First-principles data

[ωB97M-V/SMD//B3LYP-D4] second transition state in the aqueous oxidation of the Si-P bond of SiH2(OH)-PH2 (a cluster model of phosphorus-doped silicon) by H2O2 with NH3, 3 further explicit waters, etchant at 1 mol/L, its parts already together, multistep oxidation; at this point: P-O forms, Si-P breaks, O-O breaks and H transfer: Si–P(leaving group) Wiberg bond index = 0.64, IAO atomic charge at the Si centre = 1.12 e, IAO charge q(P) of the leaving atom = -0.29 e